With WC, we obtain for a (100) slab of MoWSi$_{4}$ (t$_{film}$ ≈ 8 Å, surface ∥ parent {001}_tet) an electron work function of 4.59 eV.
Calculations on an atomically thin sheet of WNbS$_{4}$ (Cm, #8) (1-layer) with GGA-PBE yield a density of states N(E) averaged over approximately E$_{F}$ ± 0.2 eV of 0.457 states/eV per atom.
With SevenNet-0 (machine-learned potential), we obtain for Zn2SnGeO6 (R3) a volume of 11.1 Å^3/atom.
With PBE+D3(BJ), we obtain for a $\mathrm{v_{Te}}^{0}$ center in MoWS$_{2}$Te$_{2}$ (P-6m2, #187) (24 atoms per supercell) a mean radial shift ⟨Δr⟩ of the defect's first neighbours (negative if inward) of -0.092 Å and a maximum atomic displacement in the host lattice of 0.127 Å.
Calculations on an atomically thin sheet of TiZr$_{3}$Se$_{8}$ (Pmm2, #25) (thickness of 2 layers) with HSE03 (remark: doubtful: differences from other cells or methods may come from unequal k-meshes, smearings or other settings) yield a computed E$_{g}$^dir of 1.126 eV.
Calculations on a (001) slab of MgO (about 8 Å thick, with zinc in place of the outermost magnesium) with HSE06@PBE yield a computed bandgap energy of 3.13 eV.
Calculations on Ge$_{2}$BiSbTe$_{5}$ (R3m, #160) with r²SCAN+rVV10 yield a computed largest eigenvalue gap in the neighborhood of the Fermi level of 0.297 eV and a computed energy gap between occupied and unoccupied states of 0.297 eV.
With PET-OMat-S (machine-learned potential), we obtain for a $\mathrm{Nb_{Ta}}$ center in C15 Co$_{2}$Ta (Fd-3m, #227) (site fraction 1/8) a substitution energy of 0.21 eV.